First-principles data

r2SCAN+rVV10 run on amorphous Si₃N₄ with NH₂ and NH surface densities of 4.3 and 4.3 nm⁻², respectively, F atom (in HF, which has no bond to the surface; bonded to H; accepting an H bond from N, donating an H bond to F) of reacted NF3 (split into N2 (with N from the slab, with no bond to the surface), 2 × F (on Si) and HF (with H from the slab, with no bond to the surface)), coverage 0.86 per nm² (remark: one small patch, and a learned potential made the glass; the surface is metastable, as it has a lower form; other products may be lower) finished: r(F-H) = 0.96 Å, H···acceptor distance of the hydrogen bond accepted from N = 2.12 Å, H-to-acceptor separation in the H bond donated to fluorine = 1.48 Å, height relative to the topmost heavy atom of the surface before adsorption = -0.3 Å